formula & symmetry & functional & remark & result \\
\hline
In5Ga & C2/m & BEEF-vdW & doubtful: it includes the strain energy of another functional's geometry & formation energy from the elements 0.06 eV per atom \\
LiKMoO4 & #82 & SevenNet-0 (machine-learned potential) & - & incompressibility 24 GPa \\